Simulation summary

Formula	Functional	Remark	Result
(SiO₂)₀.₇₄₂(CaO)₀.₂₂₇(P₂O₅)₀.₀₃₁ glass	r²SCAN with HSE06's shift	a learned potential made the glass	computed Tauc bandgap E_g 6.954 eV; n(633 nm) 1.544
Ge₂₂Sb₃₁Se₄₇ glass	r²SCAN with HSE06's shift	a learned potential made the glass; this method failed a lab check: Tauc gap, between like materials	computed Tauc bandgap E_g 0.828 eV
Hf₀.₅₄La₀.₄₆O₁.₄N₀.₂₄₇ glass	r²SCAN with HSE06's shift	a learned potential made the glass	computed Tauc bandgap E_g 4.106 eV; n(633 nm) 2.169
amorphous Si52Ca30Al18 oxide	r²SCAN with HSE06's shift	a learned potential made the glass	computed Tauc bandgap E_g 6.432 eV; n(633 nm) 1.589
Hf₀.₇₅Sr₀.₂₅O₁.₃₁₇N₀.₂₈₉ glass	r²SCAN with HSE06's shift	a learned potential made the glass	computed Tauc bandgap E_g 3.856 eV; n(633 nm) 2.109
(SiO₂)₀.₈₈₃(Y₂O₃)₀.₁₁₇ glass	r²SCAN with HSE06's shift	a learned potential made the glass	computed Tauc bandgap E_g 6.784 eV; n(633 nm) 1.576
(Al₂O₃)₀.₂₅(HfO₂)₀.₄₆₂(SiO₂)₀.₂₈₇ glass	r²SCAN with HSE06's shift	a learned potential made the glass	computed Tauc bandgap E_g 5.860 eV; n(633 nm) 1.810
(SiO₂)₀.₇₃₈(B₂O₃)₀.₁₉(SrO)₀.₀₇₁ glass	r²SCAN with HSE06's shift	a learned potential made the glass	computed Tauc bandgap E_g 7.466 eV; n(633 nm) 1.485
Ge₁₉As₃₂Te₂₁S₂₈ glass	r²SCAN with HSE06's shift	a learned potential made the glass; this method failed a lab check: Tauc gap, between like materials	computed Tauc bandgap E_g 1.033 eV
(Al₂O₃)₀.₄₀₅(HfO₂)₀.₄₁₃(Y₂O₃)₀.₁₈₃ glass	r²SCAN with HSE06's shift	a learned potential made the glass	computed Tauc bandgap E_g 5.752 eV; n(633 nm) 1.872
(Al₂O₃)₀.₆₃₉(ZrO₂)₀.₃₆₁ glass	r²SCAN with HSE06's shift	a learned potential made the glass	computed Tauc bandgap E_g 5.560 eV; n(633 nm) 1.821
(Ta₂O₅)₀.₈₇(Al₂O₃)₀.₁₃ glass	r²SCAN with HSE06's shift	a learned potential made the glass	computed Tauc bandgap E_g 4.715 eV; n(633 nm) 2.036
(Nb₂O₅)₀.₆₁₃(TiO₂)₀.₃₈₇ glass	r²SCAN with HSE06's shift	a learned potential made the glass	computed Tauc bandgap E_g 4.159 eV; n(633 nm) 2.201
amorphous Si60Na22Sr11Y7 oxide	r²SCAN with HSE06's shift	a learned potential made the glass	computed Tauc bandgap E_g 6.203 eV; n(633 nm) 1.558
amorphous Zr40Y27Hf24Ti9 oxide	r²SCAN with HSE06's shift	a learned potential made the glass	computed Tauc bandgap E_g 4.479 eV; n(633 nm) 2.115
amorphous Sb57Se43	r²SCAN with HSE06's shift	a learned potential made the glass; this method failed a lab check: Tauc gap, between like materials	computed Tauc bandgap E_g 0.718 eV